{"compound": "O interstitial near the interfaces of Hf0.5Zr0.5O2 on SiO2 on Si(001)", "system": "1.5 Å into the amorphous SiO2 from interface 2, the first interface of SiO2 with Hf0.5Zr0.5O2, bonded to 1 O + 1 Si at charge 0, bonded to 2 Si at charge -2, Fermi level at the VBM of Si, against O2 molecules", "method": "HISS", "remark": "one site in one model; not checked against measurements", "formation energy (q = 0) [eV]": 1.31}
{"compound": "interstitial oxygen close to the interface of SiO2 with the (1-100) face of 4H-SiC", "system": "1.8 Å into the 4H-SiC from interface 2, bonded to 1 C + 1 Si at charge +2, bonded to 3 Si at charge -2, Fermi level at the VBM of 4H-SiC, against O2 molecules", "method": "HISS", "remark": "one site in one model; includes a wider rearrangement of the stack; the defect moves or rebonds away from this site; not checked against measurements", "formation energy (q = 0) [eV]": -1.49}
{"compound": "acac adsorbed on Al/Cu-terminated θ-CuAl2(101)", "system": "acac: acetylacetonate", "method": "RPBE//rev-vdW-DF2", "remark": "the same calculation in rev-vdW-DF2 missed its lab check", "formation energy relative to CH4(g), H2O(g) and H2(g) [eV]": 5.17}
{"compound": "SiHN(CH2CH(CH3)(O))(CH3)2 adsorbed on Ni(111)", "method": "r2SCAN+rVV10//rev-vdW-DF2", "remark": "the same calculation in rev-vdW-DF2 missed its lab check", "formation energy relative to CH4(g), H2O(g), NH3(g), SiH4(g) and H2(g) [eV]": 2.49}
{"compound": "CHC adsorbed on Rh(111) precovered with 6.0 N per nm²", "system": "1.01 nm² cell", "method": "rev-vdW-DF2", "remark": "this method missed its lab check on clean surfaces; the layer has a lower arrangement that the search missed", "formation energy ΔE_f with respect to gaseous CH4 and H2 [eV]": 3.29, "adsorption energy relative to that on the clean surface (positive = destabilized) [eV]": 0.85}
{"compound": "extra hydrogen atom in an interstitial position near the boundary between Al2O3 (amorphous) and MoS2 (monolayer)", "system": "0.4 Å into the monolayer MoS2 from interface 2, bonded to 1 O at charge +1, bonded to 1 Al at charge -1, Fermi level at the VBM of monolayer MoS2, against H2 molecules", "method": "r2SCAN+rVV10", "remark": "one site in one model; its depth differs with its charge; not checked against measurements", "formation energy (q = +1) [eV]": -1.62}
{"compound": "CH2C(CH)N adsorbed on CoSi2(110) exposing both Co and Si atoms", "method": "optB88-vdW//rev-vdW-DF2", "remark": "the same calculation in rev-vdW-DF2 missed its lab check", "formation energy relative to CH4(g), NH3(g) and H2(g) [eV]": 2.52}
{"compound": "SiH3 bound to the Si-terminated (210) face of HfSi (unit cell with b < c < a)", "method": "RPBE//rev-vdW-DF2", "remark": "the same calculation in rev-vdW-DF2 missed its lab check", "formation energy ΔE_f with respect to gaseous SiH4 and H2 [eV]": -0.43}
{"compound": "AlH(CH3) adsorbed on Al/Ir-terminated IrAl(110) precovered with 7.8 CH3 per nm²", "system": "1.02 nm² cell", "method": "RPBE//rev-vdW-DF2", "remark": "the same calculation in rev-vdW-DF2 missed its lab check on clean surfaces; the surface itself rearranges; the layer rearranges into a higher form than its reference, and a lower one may exist", "E_form (ref. Al(s), CH4(g)) [eV]": 0.96}
{"compound": "H interstitial near the Ge(001) interface with Al2O3", "system": "5.8 Å into the amorphous Al2O3 from interface 2, the lower (001) face of Ge against Al2O3, bonded to 1 O at charge +1, bonded to 2 Al at charge -1, Fermi level at the VBM of Ge, against H2 molecules", "method": "DFT (r2SCAN)", "remark": "one site in one model; its depth differs with its charge; not checked against measurements", "formation energy (q = -1) [eV]": 2.02}
{"compound": "adsorbed CH3CC on RhAl(110) (mixed Al/Rh termination, Al precoverage 15.8 nm⁻²)", "system": "in-plane cell area 1.01 nm²", "method": "optB88-vdW//rev-vdW-DF2", "remark": "the same calculation in rev-vdW-DF2 missed its lab check on clean surfaces; the surface itself rearranges", "formation energy ΔE_f with respect to gaseous CH4 and H2 [eV]": 3.56, "adsorption energy relative to that on the clean surface (positive = destabilized) [eV]": 0.09}
{"compound": "CH3CHOH adsorbed on Ru(0001) precovered with 5.9 Cl per nm²", "system": "1.02 nm² cell", "method": "optB88-vdW//rev-vdW-DF2", "remark": "the same calculation in rev-vdW-DF2 missed its lab check on clean surfaces", "formation energy relative to CH4(g), H2O(g) and H2(g) [eV]": 1.29, "adsorption energy relative to that on the clean surface (positive = destabilized) [eV]": 0.04}
{"compound": "oxygen interstitial defect in a-Ga-Zn-O, Ga/Zn = 5/1", "system": "site that relaxes to a peroxide ion in charge state 0, with one O bonded to Ga at 2.00 Å and Zn at 2.32 Å and the second O to two Ga at 1.89 and 1.93 Å, E_F = E_CBM, μ referenced to ½O2", "method": "DFT (r2SCAN)", "remark": "a learned potential made the glass; not checked against measurements, and a related check on crystals missed; one site in one model", "defect formation energy, q = -2 [eV]": -2.22}
{"compound": "CHNH adsorbed on the (10-11) facet of Ni2Al3 with Al as the terminating layer", "method": "rev-vdW-DF2", "remark": "this method missed its lab check", "formation energy relative to CH4(g), NH3(g) and H2(g) [eV]": 0.12}
{"compound": "AlCl4 on η2-CuAl(001), Al/Cu termination, axes chosen so that b < c < a", "method": "optB88-vdW//rev-vdW-DF2", "remark": "the same calculation in rev-vdW-DF2 missed its lab check; some starts fell apart, so it may be short-lived", "formation energy (reference species: Al(s), HCl(g), H2(g)) [eV]": -7.13}
{"compound": "CH3C(O)CHC(CH2)O adsorbed on Si-terminated IrSi(011) (axes b < a < c) precovered with 2.5 OH per nm²", "system": "in-plane cell area 1.57 nm²", "method": "optB88-vdW//rev-vdW-DF2", "remark": "the same calculation in rev-vdW-DF2 missed its lab check on clean surfaces", "formation energy relative to CH4(g), H2O(g) and H2(g) [eV]": 3.51, "adsorption energy relative to that on the clean surface (positive = destabilized) [eV]": -0.03}
{"compound": "atomic H adsorbed on Al-terminated RuAl(100) precovered with 3.7 N(CH3)2 per nm²", "system": "1.07 nm² cell", "method": "r2SCAN+rVV10//rev-vdW-DF2", "remark": "the same calculation in rev-vdW-DF2 missed its lab check on clean surfaces; the layer has a lower arrangement that the search missed", "formation energy w.r.t. H2 gas [eV]": -0.35, "adsorption energy relative to that on the clean surface (positive = destabilized) [eV]": -0.25}
{"compound": "Zr(C2H5)Br3/D0_23-ZrAl3(110) (Al-terminated)", "method": "r2SCAN+rVV10//rev-vdW-DF2", "remark": "the same calculation in rev-vdW-DF2 missed its lab check", "formation energy referenced to solid Zr and gas-phase HBr, CH4 and H2 [eV]": -5.58}
{"compound": "hydrogen interstitial defect in a-In-Hf-O, In/Hf = 5/1", "system": "averaged across sites, E_F at the CBM, relative to half the H2 energy", "method": "DFT (r2SCAN)", "remark": "a learned potential made the glass; not checked against measurements; some of its traps are shallow in r2SCAN, and may ionise in a larger cell", "defect formation energy, q = -1 [eV]": 0.86}
{"compound": "interstitial O near the interface of orthorhombic Hf0.5Zr0.5O2(100) on amorphous SiO2", "system": "0.4 Å into the orthorhombic Hf0.5Zr0.5O2 from interface 1, bonded to 1 Hf + 2 O at charge +2, bonded to 1 Hf + 1 Si + 1 Zr at charge -2, Fermi level at the VBM of orthorhombic Hf0.5Zr0.5O2, against O2 molecules", "method": "hybrid DFT (HSE06)", "remark": "one site in one model; its depth differs with its charge; not checked against measurements", "formation energy (q = +1) [eV]": -0.22}
{"compound": "interstitial In near the interface of amorphous Al2O3 on amorphous InGa3Zn2O8", "system": "3.8 Å into the amorphous InGa3Zn2O8 from interface 1, bonded to 5 O at charge +3, Fermi level at the VBM of amorphous InGa3Zn2O8, against tetragonal In", "method": "hybrid DFT (HSE06)", "remark": "one site in one model; includes a wider rearrangement of the stack; the defect moves or rebonds away from this site; not converged with the cell's size; a hybrid's energy for a metal is a doubtful reference; not checked against measurements", "formation energy (q = +3) [eV]": -7.14}
{"compound": "interstitial O in amorphous In-Zn oxide (In:Zn = 1:1)", "system": "at a site where it rests at charge 0 as a peroxide ion, with O bonded to In at 2.19 Å, In at 2.23 Å, In at 2.30 Å, and O bonded to Zn at 1.99 Å, In at 2.27 Å, Fermi level at the conduction band minimum, against ½O2", "method": "DFT (r2SCAN)", "remark": "a learned potential made the glass; not checked against measurements, and a related check on crystals missed; one site in one model; includes a lasting rearrangement of the glass", "defect formation energy, q = -2 [eV]": -0.36}
{"compound": "a P vacancy near the interface of HfO2 on In-terminated InP(001)", "system": "2.0 Å into the InP from interface 2, the lower cation-terminated (001) face of InP against HfO2, at a site bonded to 4 In, Fermi level at the VBM of InP, against black P", "method": "DFT (r2SCAN)", "remark": "one site in one model; includes a wider rearrangement of the stack; not converged with the cell's size; not checked against measurements", "formation energy (q = -4) [eV]": 8.30}
{"compound": "O vacancy in the near-interface region of amorphous Al2O3 on a single WSe2 layer", "system": "in a-Al2O3, 2.1 Å from interface 1, site bonded to 3 Al, E_F at the monolayer WSe2 VBM, referenced to molecular O2", "method": "r2SCAN+rVV10", "remark": "one site in one model; not checked against measurements", "formation energy (q = +1) [eV]": 5.07, "formation energy (q = 0) [eV]": 6.15}